An O atom (bonded to 3 Ga; to 1 In and 2 Ga without the defect; 3.93 Å from the defect) at an O vacancy (charge 0; the missing O was bonded to 3 In and 1 Ga; nearest metals In at 1.3 Å, Ga at 2.0 Å, In at 2.4 Å, In at 2.5 Å and Zn at 3.1 Å) in amorphous mixed oxide of indium, gallium and zinc in the atomic proportions 1:2:1 was studied in r2SCAN (remark: not checked against measurements; a learned potential made the glass; with the core hole its sign may differ), where its initial-state O 1s binding-energy shift (relative to its element's mean in the defect-free film) equals 0.02 eV and its initial-state O 1s binding-energy shift (relative to the same atom without the defect) equals -0.17 eV.
HfCl4 adsorbed on amorphous Ta2O5 with 4.7 OH per nm² (1.27 nm² cell) was studied in r2SCAN+rVV10 (remark: one patch of a glass that a learned potential made; the slab has a lower form), where its change in the cell's dipole moment on adsorption (positive if its positive end points outward) equals -1.03 e Å, its zero-point correction to the adsorption energy equals 0.04 eV and its harmonic entropy of adsorption (250 °C, 1 bar) equals -192 J/(mol K).
An O atom (neighbours Zn at 1.95 Å (which has 4 O), Zn at 1.97 Å (4 O), In at 2.03 Å (6 O)) in amorphous In-Ga-Zn oxide (In:Ga:Zn = 1:3:6) (defect-free, quenched sample 4, 1 eV broadening, energy scale calibrated to ZnO's measured peak) was studied in r2SCAN with half a core hole (remark: such values missed their lab check; a learned potential made the glass), where its onset of the O K-edge absorption (where the cross-section reaches 0.25 Mb) equals 530.88 eV, its centroid of the O K-edge absorption (over 528 to 548 eV) equals 539.03 eV, its peak energy of the O K-edge absorption (1st of 4 peaks) equals 534.3 eV, its peak energy of the O K-edge absorption (2nd of 4 peaks) equals 538.3 eV, its peak energy of the O K-edge absorption (3rd of 4 peaks) equals 541.3 eV and its peak energy of the O K-edge absorption (4th of 4 peaks) equals 547.0 eV.
Within r2SCAN+rVV10, the etch step (*Ge)(*Si)(*SiF)SiF + HF(g) → (*Ge)(*Si)SiF2 + *SiHF (HF breaking the Si-Si dimer bond; Ge in place of one of the site's Si neighbours) on Si(100)-(2×1) passivated with one F per dimer atom (two per dimer) (cell area 1.18 nm²) is found to have a zero-point correction to the activation barrier (from the adsorbed state) of -0.07 eV, a zero-point correction to the transition-state energy (relative to the separated reactants) of -0.02 eV, a zero-point correction to the adsorption energy before reaction of 0.06 eV and a zero-point correction to the reaction energy (from the separated reactants to the product) of 0.04 eV.